Calculated properties

r²SCAN predicts that InZrCo2 [Fm-3m, cubic] has an energy of formation of -0.30 eV/atom.